DFT-PBE gives ZnCdSn₂O₆ in Cm (-1.5% uniaxial deformation along [001]) a largest Cd–ligand distance in the first coordination shell of 2.349 angstrom. optB86b-vdW gives GeTaCSn in Pmm2 (remark: doubtful: it includes the strain energy of another functional's geometry) an enthalpy of formation of 0.55 eV atom⁻¹.